Computed values

Mn2BiSb (P-3m1) by r²SCAN => max. atomic moment 4.05 μB, Js 0.97 T, absolute spin polarisation at the Fermi level 12 %, energy gain of the FM state over the most stable alternative spin configuration 71 meV per magnetic atom
LiV2F6 (P42/mnm) by r²SCAN+U => max. atomic moment 1.92 μB, Js 0.58 T, absolute spin polarisation at the Fermi level 100 %, energy gain of the FM state over the most stable alternative spin configuration 13 meV per magnetic atom
PtSnSe (No. 146) by GGA-PBE => magnetic moment 0.00 μB per atom
Mn2FeIrSi (P21) by r²SCAN => enthalpy of formation -0.40 eV per atom
Pb2HgF6 (No. 190), compare: mixture by LDA against the same mixture => LDA energy relative to the mixture of competing phases 6 meV/atom
SrCrAsF (No. 129) by r²SCAN => theoretical density 5.12 g/cm^3, energy relative to competing phases -37 meV/atom, cohesion energy 4.31 eV per atom, D(EF) 0.41 per eV per atom
Na2SrTiO4 (No. 82) by r²SCANh => theoretical band gap Eg 4.81 eV
BiPt2Te3 (No. 164) by r²SCAN+rVV10 => enthalpy of formation -0.39 eV per atom
OsB (I4/mmm) by r²SCAN => theoretical density 13.80 g/cm^3, energy relative to competing phases 747 meV/atom, cohesion energy 6.67 eV per atom, D(EF) 0.57 per eV per atom
NaVO3 (No. 99) by r²SCAN => theoretical density 3.49 g/cm^3, energy relative to competing phases 76 meV/atom, cohesion energy 5.28 eV per atom [observed: NaVO3 (β, metamunirite, Pnma): density = 2.92 g/cm³ (calculated from unit cell, X-ray)]
LiAsO3 (Fddd) by r²SCANh => theoretical band gap Eg 5.28 eV
LuAc2ScO6 (No. 14) by HSE => theoretical band gap Eg 5.69 eV
CsBaVSe4 (No. 11) by GGA-PBE => theoretical direct gap Eg^dir 1.25 eV
TmRhBi (No. 189) by r²SCAN => theoretical density 12.35 g/cm^3, D(EF) 0.506 per eV per atom
PuVO4 (No. 141) by r²SCAN => theoretical density 6.97 g/cm^3, energy relative to competing phases -16 meV/atom, cohesion energy 6.34 eV per atom
Ba3Fe2O7 (No. 63) by r²SCAN+U (remark: the magnetic order is undecided) => magnetic moment 0.67 μB per atom
Ba(BF4)2 (No. 225) by r²SCAN => theoretical density 2.48 g/cm^3
Cs2WSe4 (No. 227) by HSE => theoretical direct gap Eg^dir 3.09 eV
double perovskite Ba2ScSbO6 by r²SCAN => theoretical density 6.42 g/cm^3, energy relative to competing phases -138 meV/atom, cohesion energy 5.70 eV per atom [observed: Ba2ScSbO6 (tetragonal): density = 6.54 g/cm³]
K2Cd(N3)4 (I-42m) by r²SCAN => optical dielectric constant calculated with r2SCAN 1.86
Cs2PbF6 (No. 164) by G0W0@r²SCAN => theoretical direct–fundamental quasiparticle gap difference (G₀W₀, electron–hole interaction neglected) 0.00 eV
K3Ba3Bi2Sb (No. 189) by r²SCAN => magnetic moment 0.00 μB per atom
CsFeF3 (I4/mcm) by r²SCAN+U => theoretical density 5.19 g/cm^3, energy relative to competing phases 10 meV/atom
RbCaZrF7 (No. 63) by r²SCAN => theoretical density 3.55 g/cm^3, energy relative to competing phases -1 meV/atom, cohesion energy 5.43 eV per atom
WC-type TaN, no spin by r²SCAN => shear modulus 258 GPa, Young's modulus 625 GPa [observed: TaN (hexagonal): Young's modulus = 590 GPa]
Tl2ZrS3 (No. 11) by GGA-PBE => theoretical density 6.14 g/cm^3, energy relative to competing phases -16 meV/atom, cohesion energy 4.24 eV per atom
Li2PdP (No. 194) by r²SCAN => enthalpy of formation -0.72 eV per atom
Cs3Au3SbAs (No. 160) by r²SCAN+rVV10 => theoretical density 7.18 g/cm^3, energy relative to competing phases 1 meV/atom, cohesion energy 3.03 eV per atom
Cs2CrMoCl6 (No. 2) by r²SCAN+U => enthalpy of formation -1.67 eV per atom
K2FeO4 (No. 227) by r²SCAN+U => max. atomic moment 1.41 μB, Js 0.00 T, energy gain of the FM state over the most stable alternative spin configuration -11 meV per magnetic atom
Na2YTe2Cl (No. 164) by r²SCAN => enthalpy of formation -1.73 eV per atom
Li7Cd4In2P7 (No. 8) by r²SCAN => theoretical density 4.00 g/cm^3, cohesion energy 2.74 eV per atom